First-principles data

* NiRh3Zn4 (P4/mmm, tetragonal): DFT (r2SCAN) average Bader volume per Ni atom 12.2 Å3, average Bader volume per Rh atom 16.1 Å3, average Bader volume per Zn atom 10.6 Å3
* Cs2YbIBrCl2 (I4mm): hybrid DFT (HSE06) calculated direct band gap 3.15 eV, calculated energy gap including spin-orbit interaction 2.52 eV, calculated spin-orbit-corrected direct band-gap energy 2.52 eV
* LaNiPdSb2 (P4/nmm, tetragonal), Sb-121 Moessbauer spectrometry: DFT (r2SCAN) ⟨δ⟩ relative to InSb 0.77 mm/s
* Cs2AgAsSe4 (P-1): r2SCAN+rVV10 mean atomic volume 33.0 Å³/atom
* Li2Mg2NiPtIn2 (P-4m2, tetragonal): DFT (r2SCAN) wavelength of the reflectance dip 440 nm, minimum reflectance of the dip 30 %
* BaAuGa (P-6m2): DFT (r2SCAN) (ρλ)_max (worst transport axis) 56.2 ×10⁻¹⁶ Ω m²
* TmAgPb (P-62m, hexagonal): DFT (r2SCAN) wavelength of the reflectance dip 660 nm, minimum reflectance of the dip 49 %
* Ba3Ru(CN)3 (P63/m, hexagonal): DFT (r2SCAN) occupation n_2p per N atom 3.9, centre of gravity of the occupied N 2p states with respect to the Fermi energy -5.01 eV